Q: What does r²SCAN shifted to the HSE06 gap give for Na6ZnF8 in Fm-3m, #225?
A: The direct-transition absorption onset at α = 10 × 10⁴ cm⁻¹ is 8.89 eV, the absorption coefficient at 589 nm from direct transitions is 0.00 per μm and the ideal PCE at 0.5 μm absorber thickness (direct transitions only) is 0.0 %.

Task: estimate the r2SCAN meta-GGA result for Cr5Mn in Cmmm.
Answer: bulk modulus K 77 GPa

Task: estimate the r2SCAN meta-GGA result for LaPd4In6 in P-6m2, #187.
Answer: abs. cross section per particle volume (small sphere in water, 400–700 nm) 21 μm²/μm³ and abs. cross section per particle volume (small sphere in water, 700–1350 nm) 3.9 μm²/μm³

Task: estimate the r2SCAN meta-GGA result for Ca4Cr7Al51 in P-3m1.
Answer: formation enthalpy -0.14 eV atom⁻¹

Task: estimate the r2SCAN meta-GGA result for Y3Ni2In4 in P-6, #174.
Answer: CIE L* 79, a* value 0.00, color parameter b* 4 and metric chroma C*ab 4

Task: estimate the r2SCAN meta-GGA result for Ca2Pt4Sn3 in Cmce, #64.
Answer: formation enthalpy -0.83 eV atom⁻¹

Q: What does r2SCAN meta-GGA give for VCrAl in C2/m?
A: The magnitude of CQ(Cr) is 13.0 MHz, the highest Cr NQR frequency is 6.77 MHz, the principal EFG component Vzz at the Al site is -2.23 ×10²¹ V/m², the Al-site field-gradient asymmetry parameter is 0.15, the magnitude of CQ(Al) is 7.89 MHz and the highest Al NQR frequency is 2.36 MHz.

Q: What does r2SCAN meta-GGA give for La3B2N5 in P21/c?
A: The avg. Bader vol. (La) is 18.9 Å^3, the avg. Bader vol. (B) is 2.1 Å^3 and the avg. Bader vol. (N) is 15.2 Å^3.

Q: What does r²SCAN+U give for TlCdMoF7 in Cmcm?
A: The n(Tl 6s) per atom summed over filled states is 1.9, the centroid of the occupied Tl 6s PDOS (E_VBM = 0) is -2.72 eV, the n(Tl 6p) per atom summed over filled states is 0.3, the centroid of the occupied Tl 6p PDOS (E_VBM = 0) is -4.17 eV, the n(Cd 4d) per atom summed over filled states is 9.9 and the centroid of the occupied Cd 4d PDOS (E_VBM = 0) is -6.58 eV.

Task: estimate the r²SCAN+U result for Ba3Hf2MoO9 in C2/m, #12.
Answer: avg. Bader charge (Ba) 1.58 e, avg. Bader charge (Hf) 2.67 e, avg. Bader charge (Mo) 2.36 e and avg. Bader charge (O) -1.38 e

Q: What does r2SCAN meta-GGA give for SrMg5Ni2 in Immm?
A: The atomic volume is 21.7 Å³ per atom.

Q: What does r2SCAN meta-GGA give for La2Mg4NiIr in Amm2, #38?
A: The avg. Bader charge (La) is 1.11 e, the avg. Bader charge (Mg) is 1.01 e, the avg. Bader charge (Ni) is -2.80 e and the avg. Bader charge (Ir) is -3.48 e.

Q: What does r2SCAN meta-GGA give for Ta3Pt4 in I4/mmm, #139?
A: The unscreened intraband plasma energy is 4.21 eV, the minimum unscreened plasma energy over polarizations is 2.81 eV, the ħω of the lowest plasmon is 15.55 eV, the solar absorptance of an opaque sample is 47 %, the T_lum (film thickness 10 nm) is 21 % and the width of the hyperbolic region is 0.00 eV.

Task: estimate the r2SCAN meta-GGA result for CaRh2Al2 in P4/mbm.
Answer: Ca 3d partial density of states at the Fermi level per eV per Ca atom 0.11, Rh 4d partial density of states at the Fermi level per eV per Rh atom 0.27 and Al 3p partial density of states at the Fermi level per eV per Al atom 0.25

Task: estimate the r²SCAN+rVV10 result for Rb3GdI6 in C2, #5.
Answer: n(Rb 4p) per atom summed over filled states 6.0, centroid of the occupied Rb 4p PDOS (E_VBM = 0) -9.60 eV, n(Gd 5d) per atom summed over filled states 1.8, n(Gd 4f) per atom summed over filled states 7.1, centroid of the occupied Gd 4f PDOS (E_VBM = 0) -4.29 eV and n(I 5p) per atom summed over filled states 5.5

Q: What does r2SCAN meta-GGA give for La2Pt6SiSb in Pmmn, #59?
A: The density of states at the Fermi level is 0.36 per eV per atom.

Task: estimate the r2SCAN meta-GGA result for Cu2AuSn4 in R-3m, #166.
Answer: ε2^inter(0.5 eV) 78, ε2^inter(0.75 eV) 54, ε2^inter(1 eV) 49, ε2^inter(1.25 eV) 46, ε2^inter(1.5 eV) 35 and ε2^inter(2 eV) 27

Task: estimate the r²SCAN shifted to the HSE06 gap result for LaAg2BiS4 in P2/m.
Answer: refractive index for 589 nm light polarised at an angle of 5° to the a-axis 3.43, n (λ = 589 nm, E nearly ⊥ ab) 3.66 and index of refraction along b at a wavelength of 589 nm 3.78

Q: What does r²SCAN+rVV10 give for Rb2BaO2 in P21/c, #14?
A: The calculated minimum direct energy gap is 1.97 eV.

Q: What does r2SCAN meta-GGA give for Y3RuGa3 in C2/m, #12?
A: The elastic stiffness C44 is 58.2 GPa, the elastic stiffness C55 is 39.2 GPa, the elastic stiffness C66 is 46.6 GPa, the elastic stiffness C15 is -11.7 GPa, the elastic stiffness C25 is 9.5 GPa and the elastic stiffness C35 is 2.0 GPa.

Task: estimate the r2SCAN meta-GGA result for Mg4Pd5In in P4/mmm, #123.
Answer: avg. Bader vol. (Mg) 5.5 Å^3, avg. Bader vol. (Pd) 24.5 Å^3 and avg. Bader vol. (In) 16.2 Å^3

Task: estimate the r2SCAN meta-GGA result for Li6Hf2O7 in C2/c, #15.
Answer: electron effective mass along a direction 3° from [100] 0.62 m_e, electron m* (∥ b) 0.77 m_e and electron effective mass me* at 3° from the (001) normal 3.3 m_e

Task: estimate the r2SCAN meta-GGA result for Rb2LiRhH6 in P-3m1, #164.
Answer: principal EFG component Vzz at the Rb site 5.18 ×10²¹ V/m², Rb-site field-gradient asymmetry parameter 0.00, magnitude of CQ(Rb) 16.7 MHz, highest Rb NQR frequency 8.36 MHz, principal EFG component Vzz at the Li site -0.31 ×10²¹ V/m² and Li-site field-gradient asymmetry parameter 0.00

Q: What does r2SCAN meta-GGA give for Fr3TeF8 in I-42m, #121?
A: The formation enthalpy is -2.52 eV atom⁻¹.